Simulation summary

| Formula | Space group | System | Functional | Remark | Result |
|---|---|---|---|---|---|
| monoclinic Ga$_7$As$_4$Sb$_3$ | Cm | neutral Ga monovacancy (site 3 of 7), 28-atom cell, from the pure elements | DFT (LDA) | doubtful: it includes the strain energy of another functional's geometry | E$_{form}$ 2.82 eV |
| InGa3P3Sb | P3m1 | (11-20) surface, 8.1 Å film | PET-OMat-S (machine-learned potential) | - | surface energy γ 0.43 J/m² |